Calculated properties

crystal & case & functional & remark & exit angle of the scattered Ar from the surface normal [degrees] & angle between the incident and final velocities of the scattered Ar [degrees] \\
\hline
TMS-capped α-cristobalite SiO$_2$(101) with 2.4 nm⁻² OSi(CH3)3 and 2.4 nm⁻² OH & one impact of a neutral 25 eV Ar atom, incident along the normal, on a line that passes 1.79 Å from H 0.4 Å above the top and 1.19 Å from H 0.1 Å below the top, slab at 0 K & r2SCAN molecular dynamics & not checked against measurements; one trajectory, not a mean & 5 & 175 \\